DFT results

PBEsol on r²SCAN+rVV10 geometries predicts that an isolated slab with 6 metal-atom layers built from bulk P21/c HfO2 in the (100) orientation (each surface carrying 3 added H2O per 27 Å²) (remark: the same calculation in r2SCAN+rVV10 missed its lab check) has a surface energy per unit area (mean of both faces, relative to the crystal and free H2O at 0 K) of -0.5 J/m2 and a ΔE_ads per H2O vs. the bare slab (exothermic if negative) of -1.309 eV. PBEsol with a finer k-mesh on r²SCAN+rVV10 geometries predicts that (0001)-oriented wurtzite GaN between short-circuited oxygen-terminated RuO2(101) electrodes (single-domain slab with 8 cation planes, rutile-structured RuO2 strained to match it) (remark: the same calculation in HSE06 missed its lab check; the electrode is strained by up to 5.2%; an electrode reconstructed; an interface reacted; in GaN, electron barriers came out too high and hole barriers too low) has an electron barrier height for polarization directed away from the interface of 1.33 eV, an n-type SBH (polarization into the interface) of 0.62 eV, a hole SBH at the interface on the tail side of the polarization vector of 0.62 eV and a hole barrier height for polarization directed toward the interface of 1.33 eV. r²SCAN+rVV10 gives HfCl4 adsorbed on a full inhibitor layer of benzoic acid (bound by PhCOOH + NH2* → C7H5O2* + NH3; 4.3 per nm²), less one molecule per cell, on a-Si3N4 with 4.3 NH2/nm² and 4.3 NH/nm² (slab cell with a surface area of 1.16 nm²) (remark: one patch of a glass that a learned potential made; the slab has a lower form) a nearest-neighbour distance from the molecule's Hf to inhibitor C of 3.69 Å, a height of the precursor Hf atom above the topmost heavy atom of the undisturbed layer of 0.5 Å and a net Bader charge of the adsorbed molecule of -0.02 e. ωB97M-V//PBE0-D3(BJ) predicts that the gas-phase reaction W(NEtMe)6 → W(NHMe)(NEtMe)5 + C2H4 (remark: not checked against measurements) has a reaction enthalpy ΔHr at T = 298 K of 64.7 kJ mol⁻¹, a Gibbs free energy change of the reaction at 298 K and 1 bar of 10 kJ mol⁻¹, a Gibbs free energy change of the reaction at 500 K and 1 bar of -27 kJ mol⁻¹ and a Gibbs free energy change of the reaction at 700 K and 1 bar of -64 kJ mol⁻¹. GGA-PBEsol predicts that rhombohedral aluminum oxide (Al2O3) in R-3c (corundum phase, relaxed shear deformation on the (01-12) plane in the [01-1-1] direction) (remark: not checked against measurements) has an engineering shear strain γ at the ideal shear strength of 25.8 %. HISS gives V_N near the Si4O5N2/Si(001) interface (1.7 Å deep in the a-Si4O5N2 layer measured from interface 1, bonded to 3 Si) (remark: one site in one model; one charge is only metastable; a lower state of another sort isn't counted; the same calculation in HSE06 missed its lab check) an E(+1/0) − EV, with EV of Si of 1.51 eV. rev-vdW-DF2 predicts that the surface reaction CCHCHCO_ads → CHCHC_ads + CO_ads over Ni(111) (remark: this method missed its lab check) has a transition-state energy relative to the adsorbed reactant of 0.52 eV. r²SCAN+rVV10 + harmonic transition-state theory on rescaled r²SCAN geometries and vibrations predicts that N migration by the interstitial mechanism in W in Im-3m (under 1 bar each of NH3 and H2, as if the solution stayed dilute and no compound formed) (remark: the same calculation in r2SCAN missed its lab check on diffusivities) has a log10 P (permeability in atoms/m/s, T = 100 °C) of -16.1, a log10 P (permeability in atoms/m/s, T = 400 °C) of 1.7 and a log10 P (permeability in atoms/m/s, T = 800 °C) of 10.1. transition-state theory on optB88-vdW//r²SCAN+rVV10 gives the reaction [C4H9S]* + Mo(MeCp)(CO)2(NO) → [C4H9S]Mo(MeCp)(CO)(NO)* + CO (Mo(MeCp)(CO)2(NO) = dicarbonyl(methylcyclopentadienyl)(nitrosyl)molybdenum) at a full inhibitor layer of butanethiol (bound by BuSH → C4H9S* + ½ H2; 5.6 per nm²), less one molecule per cell, on clean TiN(100) (cell footprint 1.78 nm², gas pressure set to 10 Pa) (remark: not checked against measurements; an unconfirmed saddle; other bonds change too; the reference layer relaxed to a lower form; with estimated vibrations) a log10 of the first-order rate constant for reaction of the adsorbed species, in s⁻¹, at 250 °C of -11.4. r²SCAN+rVV10 on rescaled rev-vdW-DF2 geometries gives B in place of one Mo atom 2.3 Å below the Mo/Si-terminated tetragonal MoSi2(110) surface (B relaxes off the site) (remark: the same calculation in rev-vdW-DF2 missed its lab check on pure metals; metastable, as the impurity lies lower away from the site; reference state: metastable, as the impurity lies lower away from the site) an E_seg (vs. equivalent site 4.6 Å deep, negative when this site is preferred) of -0.96 eV. harmonic transition-state theory on r²SCAN+rVV10//rev-vdW-DF2 predicts that the reaction HF* → F* + H* on Ni/Si-terminated NiSi(010) (axes b < a < c) (remark: the same calculation in rev-vdW-DF2 missed its lab check on barriers; the saddle is mainly another motion than the bond's breaking) has a log10 of the forward rate constant in s⁻¹ at 200 °C of 11.3, a log10 of the forward rate constant in s⁻¹ at 300 °C of 11.4, a log10 of the forward rate constant in s⁻¹ at 400 °C of 11.5, a log10 of the reverse rate constant in s⁻¹ at 300 °C, per site at unit coverages of -5.8 and a log10 of the reactive uptake coefficient per gas-surface collision at T = 300 °C of -0.3. PBE0-D3(BJ) on r²SCAN+rVV10 geometries gives one NH3 molecule in hydrogenated amorphous silicon nitride (SiN:H) with 20% H (modelled as Si44N62H26) (at one cell's bottleneck, in a ring of 7 Si and 7 N atoms, centred 1.45 Å from the nearest atom of the undisturbed glass, closest contact H to H 1.67 Å) (remark: not checked against measurements; the glass is a bond-switching model; bonds of the glass change; for the intact gas, which may also react with the glass; a lower path may be missing; counted from a lower form of the glass) an Ea for diffusion (highest transition state on the easiest route through the glass vs. the most stable site) of 3.02 eV.